Computed values

| formula | space group | system | functional | remark | result |
|---|---|---|---|---|---|
| V2Ru3Zn | P4/mmm | uniaxial [001] strain of -2.4%, laterally clamped | hybrid DFT (HSE06) | - | E_strained − E_unstrained 9.316 meV per atom; longitudinal stress in uniaxial tension (+) or compression (−) -9.601 GPa |
| beta-Ga2Se3 | Cc | -0.8% biaxial strain in the (001) plane | DFT (r2SCAN) | - | E_strained − E_unstrained 0.846 meV per atom; mean in-plane stress (negative in compression) -0.683 GPa |
| SnPb3STeSe2 | Pmm2 | +2% uniaxial strain along [100] | DFT (PBEsol) | - | E_strained − E_unstrained 1.718 meV per atom; longitudinal stress in uniaxial tension (+) or compression (−) 0.942 GPa |
| CoCu5 | P4/mmm | ε_[001] = +1.5%, uniaxial | MEAM (force field) | - | E_strained − E_unstrained 0.745 meV per atom; longitudinal stress in uniaxial tension (+) or compression (−) 1.368 GPa |
| Cu6SnWSe4S4 | Imm2 | biaxially strained by +2.4% in the (010) plane | DFT (r2SCAN) | - | E_strained − E_unstrained 7.316 meV per atom; mean in-plane stress (negative in compression) 2.284 GPa |
| ordered Cd0.5Hg0.5Se0.5Te0.5 | Pm | ε_[001] = -0.8%, uniaxial | DFT (r2SCAN) | - | E_strained − E_unstrained 0.263 meV per atom; longitudinal stress in uniaxial tension (+) or compression (−) -0.326 GPa |
| cubic perovskite CsCaBr3 | Pm-3m | +0.5% uniaxial strain along [001] | AM05 | - | E_strained − E_unstrained 0.106 meV per atom; longitudinal stress in uniaxial tension (+) or compression (−) 0.194 GPa |
| InAlPAs | Pmm2 | -3.6% biaxial strain in the (010) plane, other dimensions held | DFT (LDA) | - | E_strained − E_unstrained 36.47 meV per atom; mean in-plane stress (negative in compression) -7.258 GPa |
| BeZn4S3Te2 | R3m | -2% biaxial strain in the (10-10) plane | PET-OMat-S (machine-learned potential) | - | E_strained − E_unstrained 5.978 meV per atom; mean in-plane stress (negative in compression) -2.083 GPa |
| ordered W0.5Mo0.5Pt2 | P4/mmm | ε_[001] = +2.4%, uniaxial | OFR2 | doubtful | E_strained − E_unstrained 7.951 meV per atom |
| ordered In0.5Ga0.5Se0.5Te0.5 | P3m1 | (0001) biaxial strain, ε∥ = -1.5%, ε⊥ = 0 | optB88-vdW | - | E_strained − E_unstrained 3.508 meV per atom; mean in-plane stress (negative in compression) -1.276 GPa |
| Sr2SiF8 | C2/m | ε_[001] = +1%, uniaxial | DFT (LDA) | - | E_strained − E_unstrained 0.526 meV per atom; longitudinal stress in uniaxial tension (+) or compression (−) 1.239 GPa |
| Al5C3N | P63mc | -2% biaxial strain in the (0001) plane | DFT (PBEsol) | - | E_strained − E_unstrained 12.89 meV per atom; mean in-plane stress (negative in compression) -9.492 GPa |
| ScInAlN3 | P3m1 | ε_[1-100] = -2.25%, uniaxial | DFT (PBEsol) | - | E_strained − E_unstrained 6.141 meV per atom; longitudinal stress in uniaxial tension (+) or compression (−) -8.149 GPa |
| InGa2N3 | Imm2 | (100) biaxial strain, ε∥ = +2%, ε⊥ = 0 | GAM | - | E_strained − E_unstrained 10.43 meV per atom; mean in-plane stress (negative in compression) 6.201 GPa |
| Ba2NF | R-3m | biaxially strained by +2.4% in the (0001) plane | DFT (r2SCAN) | - | E_strained − E_unstrained 7.596 meV per atom; mean in-plane stress (negative in compression) 2.174 GPa |
| Sr2TeI2 | P-3m1 | biaxially strained by -1% in the (0001) plane | DFT (LDA) | - | E_strained − E_unstrained 1.046 meV per atom; mean in-plane stress (negative in compression) -0.371 GPa |
| ordered Cs0.25Rb0.75HSe | P1 | ε_[100] = -2%, uniaxial | DFT (r2SCAN) | - | E_strained − E_unstrained 1.203 meV per atom; longitudinal stress in uniaxial tension (+) or compression (−) -0.647 GPa |
| ordered PbS0.5Se0.25Te0.25 | P4mm | uniaxial [100] strain of +4.5%, laterally clamped | DFT (r2SCAN) | - | E_strained − E_unstrained 14.30 meV per atom; longitudinal stress in uniaxial tension (+) or compression (−) 3.261 GPa |
| ordered HgSe0.8Te0.2 | R3m | uniaxial [0001] strain of +2.4%, laterally clamped | SevenNet-0 (machine-learned potential) | - | E_strained − E_unstrained 3.290 meV per atom; longitudinal stress in uniaxial tension (+) or compression (−) 1.358 GPa |
| AlB4N5 | I-4 | biaxially strained by +4.5% in the (001) plane | TM | - | E_strained − E_unstrained 50.08 meV per atom; mean in-plane stress (negative in compression) 25.46 GPa |
| TeO2 | Fdd2 | +2% uniaxial strain along [010] | DFT (PBEsol) | doubtful: it relaxed to a cell whose proportions differ from the given one's by over 8% | E_strained − E_unstrained 1.891 meV per atom; longitudinal stress in uniaxial tension (+) or compression (−) 2.020 GPa |
| TaPt | Pmma | ε_[001] = +2%, uniaxial | EAM (force field) | doubtful: it relaxed to a cell whose proportions differ from the given one's by over 8% | E_strained − E_unstrained 2.581 meV per atom; longitudinal stress in uniaxial tension (+) or compression (−) 2.431 GPa |
| Na2Bi2O2SSe | P4mm | ε_[001] = -0.75%, uniaxial | PET-OMAD-S+D3(BJ) (machine-learned potential) | - | E_strained − E_unstrained 0.254 meV per atom; longitudinal stress in uniaxial tension (+) or compression (−) -0.591 GPa |